DFT results

Formula, Space group, Case, Method, Result
orthorhombic ScCoPd intermetallic, "Imma, orthorhombic", -, GGA-PBE, atomic volume 15.6 Å³ per atom
tetragonal barium iron arsenide (BaFe2As2), "I4/mmm, tetragonal", under 20 GPa, SCAN, average DOS within approximately ±0.2 eV of the Fermi level 0.430 states/eV per atom
monoclinic mercury zinc selenide (HgZn5Se6), "Pm, monoclinic", ε_biax = +1% in the (001) plane, GGA-PBEsol, calculated E_g (direct) 0.581 eV
orthorhombic TiTa3Mo4 intermetallic, "Cmm2, orthorhombic", ε_biax = +0.5% in the (010) plane, r²SCAN, unit-cell edge length a 3.223 Å; b-axis lattice constant 4.611 Å; c lattice constant 17.96 Å; D_calc 12.13 g/cc; mean nearest-neighbour distance 2.724 Å; minimum first-shell coordination distance d_min of Mo 2.686 Å